First-principles data

[DFT (r2SCAN)] monoclinic PtPdTe₄ [P2₁/c]: smallest first-neighbour distance of tellurium = 2.727 Å, maximum distance from Te to its first-shell neighbors = 3.062 Å
[DFT (PBEsol)] monoclinic CdHg₃Se₂Te₂ [Pm]: smallest first-neighbour distance of tellurium = 2.777 Å, maximum distance from Te to its first-shell neighbors = 2.831 Å